According to HSE06, a (010)-oriented film of TlCdSb (around 10 angstroms thick, outermost thallium swapped out for mercury) (remark: doubtful: this k-mesh is coarse for a metal) has a work function φ of 4.41 eV. At the r²SCAN level, the (101) facet of Nb5Ir4Pd [#123] (film thickness 8.4 Å) shows a work function φ of 4.09 eV. At the HISS level, the (110) surface of MgRhSb [F-43m] (10.9 Å film) shows a work function φ of 4.26 eV. According to mBEEF, the (110) facet of NbAu [#123] (film thickness 6.0 Å) has a work function φ of 4.31 eV. At the HSE06 level, a (110)-oriented film of SrCa4Mg (roughly 8 angstroms thick, using the ordered phase's crystallographic axes) shows a work function φ of 2.82 eV. According to r²SCAN, the (100) facet of Co3Al2B2 [#65] (film thickness 5.8 Å) (remark: doubtful: the cells may differ in a second way, such as a distortion that only some of them made, so their differences needn't come from the stated change) has a work function φ of 4.47 eV. At the PBEsol level, the (100) surface of LuB2C [Pbam] (13.3 Å film) shows a work function φ of 3.42 eV. According to HLE17, a (001) film of ScIrAl2 (about 14 Å thick (on the ordered crystal's own axes), with Si for the outermost Al) has a work function φ of 5.43 eV. According to HSE06, the (10-10) surface of TaV2 [P63/mmc] (13.1 Å film) has a work function φ of 4.02 eV. According to HSE06, the (10-11) surface of Ta2Mo5 [R-3m] (11.4 Å film) has a work function φ of 3.85 eV. At the r²SCAN level, the (110) surface of Fe8Si [I4/mmm] (10.3 Å film) shows a work function φ of 5.01 eV. At the r²SCAN level, the (001) facet of ZrNbO4 [#12] (film thickness 19.2 Å) (remark: doubtful: a missing or small moment may come from starting with too little spin, or none) shows a work function φ of 2.41 eV. According to r²SCAN, the (110) facet of Au4Si [#121] (film thickness 4.0 Å) (remark: doubtful) has a work function φ of 4.65 eV. According to HSE06, the (001) surface of FePt2 [I4/mmm] (17.0 Å film) has a work function φ of 5.09 eV. At the PBEsol level, the (100) facet of MgTi2Ga2 [#127] (film thickness 3.5 Å) shows a work function φ of 4.16 eV. According to rVV10, the (100) facet of YZnSn2 [#129] (film thickness 8.6 Å) has a work function φ of 4.05 eV. At the HSE03 level, the (100) facet of Hf2Co2Au [#127] (film thickness 6.9 Å) shows a work function φ of 3.69 eV. At the HSE06 level, the (10-10) facet of Fe4Co [#164] (film thickness 4.2 Å) (remark: doubtful: the cells may differ in a second way, such as a distortion that only some of them made, so their differences needn't come from the stated change) shows a work function φ of 4.66 eV. At the N12 level, a (100) film of Ag2Sn (about 7 Å thick, with Zr for the outermost Sn) shows a work function φ of 3.36 eV. At the PBEsol level, the (001) facet of HgCd2 [#139] (film thickness 13.0 Å) shows a work function φ of 3.88 eV. At the HISS level, a (100)-oriented film of HfTiC2 (thickness ≈ 10 Å, indexed as {110} in the underlying cubic cell, Mo substituted for the outermost Ti) shows a work function φ of 4.07 eV. At the PBEsol level, the (001) facet of Pd2Au [#15] (film thickness 11.6 Å) shows a work function φ of 5.49 eV. According to r²SCAN, Ge substituting for Ga (next to 1 Ga, 1 S and 2 Te) in a sheet of Ga2TeS (1/16 substitution) (remark: doubtful) has a work function φ of 3.90 eV. According to rVV10, an isolated sheet of InAlTe3 [#160] (1 ML) (remark: doubtful) has a work function φ of 5.37 eV. At the HSE06 level, the (110) facet of Fe2Co3Pt5 [#123] (film thickness 5.7 Å) (remark: doubtful: the cells may be in different spin or electronic states, so their differences needn't come from the stated change) shows a work function φ of 4.86 eV. According to mBEEF, the (10-10) facet of Y3AuAl3Si2 [#189] (film thickness 12.0 Å) has a work function φ of 2.96 eV. According to r²SCAN, the (110) facet of Nb5WMn4 [#123] (film thickness 8.7 Å) has a work function φ of 4.48 eV. At the r²SCAN level, the (110) surface of LaScAl2 [P4/mmm] (10.0 Å film) shows a work function φ of 2.92 eV. At the TASK level, the (010) facet of Mg3Ga2Al [#72] (film thickness 7.1 Å) shows a work function φ of 2.99 eV. According to PBEsol, the (110) surface of MgTaIr2 [P4/mmm] (8.5 Å film) has a work function φ of 4.69 eV. At the PBEsol level, the (110) facet of GaO [#44] (film thickness 5.8 Å) shows a work function φ of 5.13 eV. According to r²SCAN, the (11-20) facet of BaZnGa [#194] (film thickness 8.7 Å) has a work function φ of 2.86 eV.